First-principles data

B hopping along Se(for O)-Si⁴⁺-O at a Si(001)/SiO2 interface, model B (around 27: Si-O-Si 153° and 144°); r2SCAN (VASP, relaxed, force limit: 0.015, spin orbit: False); total-energy change for the migration step: 1.22 eV
phosphorus jump along O–Si(IV)–CH2, with the CH2 group replacing oxygen, at the interface between Si(001) and SiO2 (site 28 of model A, Si–O–Si angles of 148° and 148°); HSE06 hybrid DFT; total-energy change for the migration step: -0.960 eV